Calculations on CuAg2In2 (C2/c) with r²SCAN yield a volume of 19 Å³/atom.

Calculations on Ti5Nb2Rh (Fmm2) with r²SCAN yield a volume of 17 Å³/atom.

With r2SCAN+U+rVV10, we obtain for FeI2F2 (Cmmm) a volume of 22 Å³/atom.

Calculations on ZnCoO(PO4) (P-1) with r2SCAN+U yield a volume of 11 Å³/atom.

With r2SCAN+rVV10, we obtain for Cs2Cu2NbTe4 (C222) a volume of 32 Å³/atom.

With r²SCAN, we obtain for FeRuIr2 (Pmmm) a volume of 14 Å³/atom.

With r²SCAN, we obtain for NbSbO5 (C2/c) a volume of 12 Å³/atom.

Calculations on V3SBr4Cl3 (Cm) with r2SCAN+U+rVV10 yield a volume of 24 Å³/atom.

With r2SCAN+U, we obtain for graftonite-type Mn3(PO4)2 a volume of 12 Å³/atom.

With r²SCAN, we obtain for La2PtGa8 (P4/mmm) a volume of 21 Å³/atom.

With r2SCAN+rVV10, we obtain for AuScSe2 (R-3m) a volume of 26 Å³/atom.

Calculations on Ni6PdAl (P4/mmm) with r²SCAN yield a volume of 11 Å³/atom.